Simulation summary

Within r2SCAN+rVV10, LaPu₂Te₆Tl₃ [C2/m, no. 12] is found to have an unsigned on-site spin magnetic moment (Pu, w/ SOC) of 4.80 Bohr magnetons.
Within r2SCAN+rVV10, AsFr₂Li [Cmcm, no. 63] is found to have a shortest Li–As bond length of 2.47 Å and a shortest Fr–Li bond length of 3.82 Å.